Simulation summary

phonons alone in r2SCAN, at 300 K run on rhombohedral LuThAsS (R3m) finished: electron MFP at room temperature from r²SCAN = 4.5 nm
phonons alone in r2SCAN, at 300 K run on MgNi2P2 (I4/mmm) finished: electron MFP at room temperature from r²SCAN = 7.5 nm
phonons alone in r2SCAN, at 300 K run on trigonal NaCaCu2Sb2 (P-3m1) finished: electron MFP at room temperature from r²SCAN = 20.9 nm
phonons alone in r2SCAN, at 300 K run on Ti5Al2C3 MAX phase finished: electron MFP at room temperature from r²SCAN = 12.4 nm
phonons alone in r2SCAN, at 300 K run on NiBi2 (Fm-3m) finished: electron MFP at room temperature from r²SCAN = 12.8 nm
phonons alone in r2SCAN, at 300 K run on hexagonal TcRh2 (P63/mmc) finished: electron MFP at room temperature from r²SCAN = 4.9 nm
phonons alone in r2SCAN, at 300 K run on tetragonal ZrNi2Si2 (I4/mmm) finished: electron MFP at room temperature from r²SCAN = 8.5 nm
phonons alone in r2SCAN, at 300 K run on cubic NiAlSi (F-43m) finished: electron MFP at room temperature from r²SCAN = 14.2 nm
phonons alone in r2SCAN, at 300 K run on rhombohedral Na2Ti5C3O4 (R-3m) finished: electron MFP at room temperature from r²SCAN = 9.5 nm
phonons alone in r2SCAN, at 300 K run on YTiSi3 (P63/mmc) finished: electron MFP at room temperature from r²SCAN = 12.5 nm
phonons alone in r2SCAN, at 300 K run on tetragonal Lu2IrPd (I4/mmm) finished: electron MFP at room temperature from r²SCAN = 21.6 nm
phonons alone in r2SCAN, at 300 K run on cubic Ac3GaBr3 (Pm-3m) finished: electron MFP at room temperature from r²SCAN = 12.1 nm
phonons alone in r2SCAN, at 300 K run on AlB2-type YB2 finished: electron MFP at room temperature from r²SCAN = 9.7 nm
phonons alone in r2SCAN, at 300 K run on hexagonal CaIn2 (P63/mmc) finished: electron MFP at room temperature from r²SCAN = 29.7 nm
phonons alone in r2SCAN, at 300 K run on tetragonal ZrNbTc (I4mm) finished: electron MFP at room temperature from r²SCAN = 9.0 nm
phonons alone in r2SCAN, at 300 K run on tetragonal Sr2IrH4 (I4/mmm) finished: electron MFP at room temperature from r²SCAN = 12.6 nm